When the gas-phase ion-pair formation e⁻ + Ir(MeCp)(C4H6) → Ir(C4H6)⁺ + MeCp⁻ + e⁻ (ligand: butadiene) is calculated with r2SCAN-D4//ωB97X-D3(BJ) (remark: not checked against measurements), the thermochemical threshold energy at 0 K is 10.10 eV. When the gas-phase dissociative electron attachment e⁻ + ScMe2(OH) → ScMe2⁻ + OH is calculated with PBE0-D3(BJ)//ωB97X-D3(BJ) (remark: not checked against measurements), the thermochemical threshold energy at 0 K is 4.67 eV.